DFT results

Ca3PbSe4 in Pmmm, orthorhombic by SCAN → formation energy from the elements -1.85 eV atom⁻¹
rhombohedral KNbO3 in R3m, +0.5% uniaxial strain along [11-20] by HSE06@PBE → calculated smallest valence-to-conduction band gap at the same k-point 5.120 eV
PtPdSe4 in P21/c, monoclinic, +1% uniaxial strain along [001] by SCAN → calculated smallest valence-to-conduction band gap at the same k-point 0.559 eV
RuNiCu in P3m1, on the lattice of CoNiCu by DFT (r2SCAN) → DOS near EF (about ±0.2 eV) 0.939 states/eV per atom
AuPd3In4 in P3m1, trigonal by rSCAN → DOS near EF (about ±0.2 eV) 0.382 states/eV per atom
Cd2ZnS2Se in I-4m2, tetragonal, +1% biaxial strain in the (001) plane by DFT (PBEsol) (remark: without LO-TO splitting) → highest-frequency Γ mode without LO–TO splitting 288 cm⁻¹
Ba2BiNbO6 in P4/mmm, tetragonal, at 10 GPa by DFT (r2SCAN) → DOS near EF (about ±0.2 eV) 0.131 states/eV per atom
W3MoGeSi7 in Pm, monoclinic, -2% biaxial strain in the (010) plane by DFT (r2SCAN) → calculated Eg 0.00 eV
Ba3O2Te in I4/mmm, tetragonal by PW91 (remark: doubtful) → hole eff. mass (directional harmonic avg.) 0.356 m_e
TiSi5C6 in P3m1, trigonal by GFN1-xTB (tight binding) → volume 11.3 Å^3/atom
CdZn6Se3Te4 in R3m, rhombohedral, +2% biaxial strain in the (0001) plane by Stillinger-Weber (force field) → energy relative to the unstrained structure 7.282 meV/atom, average of the two in-plane principal stresses (tension taken as positive) 2.102 GPa
ordered Na0.5Li0.5Se in P63/mmc, hexagonal, on the lattice of NaLiS2 by optB86b-vdW → calculated smallest valence-to-conduction band gap at the same k-point 0.700 eV